We ran DD-PBE0 on HSE06 geometries on a pair made of carbon incorporated on the silicon sublattice and oxygen incorporated on the nitrogen sublattice in beta-trisilicon tetranitride (charge 0, spin 1/2, on the N site with 3 Si at a mean 1.73 Å, about Cs symmetry, nucleus: N with 1 C at 1.46 Å and 2 Si at 1.76 to 1.78 Å, 1.46 Å from the atom with the most spin, mean of 2 alike) and found that its a_iso(¹⁴N) is 5.15 MHz, its ¹⁴N anisotropic hyperfine constant b (A∥ = a + 2b) is 2.66 MHz and its Voronoi spin population of the atom is 0.054 electrons.
We ran HSE06 on r2SCAN geometries on a Zn atom (with a share of the trapped electrons; neighbours O at 2.05, 2.14 and 2.14 Å; nearest metal Ga at 2.46 Å; 2.31 Å from the defect) at interstitial H (charge -1; as a hydroxyl; nearest metals Ga at 2.3 Å, Zn at 2.3 Å, Zn at 2.4 Å, Zn at 2.6 Å and Zn at 2.7 Å) in non-crystalline Ga-Zn oxide of metal composition Ga:Zn = 1:2 (remark: such values missed their lab check; a learned potential made the glass; metals trap two of the electrons, and in HSE06 such forms are almost never as stable as charge +1; includes a lasting rearrangement of the glass) and found that its C_Q (e²qQ/h) of ⁶⁷Zn is -27.2 MHz and its quadrupolar asymmetry is 0.53.
When the transition state of the gas-phase protolysis Ni(CH2CHCH2)Cp + HCl → NiCpCl + CH3CHCH2 (on the singlet surface) is calculated with ωB97X-D3(BJ), the r(Ni–C) for the bond being broken is 1.93 Å, the breaking-bond Ni-C MBO is 1.63, the r(H–Cl) for the bond being broken is 1.83 Å, the breaking-bond H-Cl MBO is 0.35, the Ni-Cl distance (forming bond) is 3.02 Å and the Mayer bond order (MBO) of the Ni–Cl bond being formed is 0.17.
When the gas-phase reaction SnMe(NMe2)3 + NH3 → SnMe(NH2)(NMe2)2 + HNMe2 is calculated with PBE0-D3(BJ) (remark: not checked against measurements; the barrier from the reactants' complex may be much higher), the apparent enthalpy barrier of the single step at 298 K, relative to infinitely separated reactants is 35.7 kJ mol⁻¹ and the ΔS_act at 298 K, 1 bar (one step, reactants at infinite separation) is -163 J/(mol K).
We ran TASK on r2SCAN+rVV10 geometries on a shorted BaTiO₃-based FeCAP (P4mm phase, (001) orientation) with Rh(001) electrodes (monodomain ferroelectric of 16 cation planes, TiO₂ facing the bottom electrode and BaO the top, fcc Rh epitaxially strained to it, atomically sharp interfaces, up-polarized after the down state reversed spontaneously) (remark: the same calculation in HSE06 missed its lab check) and found that its EC − EF at the interface that the polarisation points away from is 0.63 eV, its electron Schottky barrier height with polarization pointing toward the interface is 0.91 eV, its hole Schottky barrier height with polarization pointing away from the interface is 2.00 eV and its hole SBH at the interface on the head side of the polarization vector is 1.72 eV.
When Ge on Hf's site in HfZrO4 in P21 (an ordered alloy) is calculated with DFT-HSE06, the q_min (lowest stable charge state) is -2 e.
We ran optB88-vdW//r2SCAN+rVV10 on RuO4 adsorbed on a full inhibitor layer of ethanethiol (bound by EtSH → C2H5S* + ½ H2; 6.3 per nm²), less one molecule per cell, on Ru(0001) (clean surface) (A = 1.57 nm² per cell) (remark: not checked against measurements; its electronic state is in doubt; the inhibitors move aside, over an unknown barrier) and found that its molecular adsorption energy, E(surface + molecule) − E(surface) − E(molecule) is -3.01 eV.
When an In atom (bonded to 6 O at 2.11 to 2.38 Å) in amorphous In-Zn oxide (In:Zn = 1:1) (defect-free, quenched sample 3) is calculated with DFT-r2SCAN (remark: such values missed their lab check, which had only other elements; a learned potential made the glass), the ¹¹⁵In quadrupole coupling C_Q (eQV_zz/h) is -161 MHz and the quadrupolar asymmetry is 0.22.
When the gas-phase TiI₄ + CH₃ abstraction product complex before separation into TiI₃ and CH₃I (spin doublet) is calculated with r2SCAN-D4//ωB97X-D3(BJ) (remark: not checked against measurements), the 298 K enthalpy referenced to the isolated reactants is -21.1 kJ mol⁻¹.
We ran TASK on an N vacancy near the interface of Si₃N₄ deposited on the polar faces of Al₀.₂₅Ga₀.₇₅N (4.0 Å into amorphous Si₃N₄ from interface 2 (N face, (000-1), of Al₀.₂₅Ga₀.₇₅N), site bonded to 3 Si) (remark: one site in one model; not converged with the cell's size; the same calculation in HSE06 missed its lab check) and found that its (+3/+1) charge transition level above the VBM of Al₀.₂₅Ga₀.₇₅N is 1.51 eV.
We ran LC-ωPBE-D3(BJ)/SMD//B3LYP-D4 on Si–N bond scission by HF in water for the SiH₂(NH₂)–NHSiH₃ cluster model of H-rich SiN_x or polysilazane (plus 3 explicit H2O, etchant conc. 1 M, proceeding associatively on a path other than the lowest found) (remark: this method missed its lab check; ωB97M-V's Si-N barriers are far below those from measured etch rates) and found that its activation free energy at 25 °C (largest rise from the reactants or any earlier minimum) is 71.0 kJ mol⁻¹.
When gaseous RhClBr2⁺ (quartet, cation of: dibromochlororhodium) is calculated with B2GP-PLYP-D3(BJ)//ωB97X-D3(BJ) (remark: a ground state's spin is unsure; the ion may have a lower form), the electronic energy difference E(doublet) − E(quartet) is 0.24 eV.
When gaseous HfCl3(dmp)⁻ (doublet, anion of: trichloro(3-dimethylaminopropyl)hafnium) is calculated with ωB97X-D3(BJ), the maximum Hirshfeld spin population ρs(Cl) is 0.07 and the Hirshfeld spin population on the 3-dimethylaminopropyl ligand is 0.12.
When the prereaction complex for the Si(CH₃)(OSiH₃)₂(OSi(CH₃)₃) + CH₃OH channel of the gas-phase Si(CH₃)₃(OCH₃) + Si(OH)(CH₃)(OSiH₃)₂ reaction (singlet; second reactant: a molecular model of a silanol beside a methyl; surface modeled: a low-k organosilicate) is calculated with ωB97X-D3(BJ), the entropy change from the isolated reactants at 298 K and 1 bar is -194.9 J/(mol K) and the overall charge on the first reactant's atoms by Hirshfeld (stockholder) partitioning is 0.12 e.
We ran r2SCAN-D4//ωB97X-D3(BJ) on the gas-phase dissociative ionization e⁻ + Ga(CH2tBu)Cl2 → GaCl2 + CH2tBu⁺ (rearranged) + 2 e⁻ (remark: not checked against measurements) and found that its thermochemical reaction threshold ΔE(0 K) is 9.36 eV.
When the reaction Ir(CH2CHCHCH2)(Cp)* → Ir(CH2CHCHCH2)* + (Cp)* on Ir(211) is calculated with RPBE//rev-vdW-DF2 (remark: the saddle has no imaginary mode on a rigid slab; the barrier may be far too high, as the path may not begin at the reactant's lowest pose; DFT didn't follow the whole path), the ETS − EIS, with the adsorbed reactant as initial state is 0.65 eV and the apparent activation energy relative to the gas-phase reactant is -1.19 eV.